- NbZr2TiN2 in Amm2: HSE06 calculated bandgap 0.0 eV
- V4Co4Si3Ge in P-43m: HSE06 calculated bandgap 1.5 eV
- SnP3 in Pmm2: HSEsol calculated bandgap 0.0 eV
- TiV2Mo in Fm-3m, on the lattice of TiNb2Mo: LDA+SOC calculated bandgap 0.0 eV
- BeGaAlTe4 in I-4: PBEsol+D3(BJ)-ATM+SOC calculated bandgap 0.4 eV
- BeZn3S4 in R3m, +2.4% uniaxial strain along [1-100]: PBE0 calculated bandgap 4.4 eV
- Rb2HfCl4Br2 in I4/m: optB88-vdW calculated bandgap 3.6 eV
- TaNbMoNi in F-43m: sX-LDA calculated bandgap 0.0 eV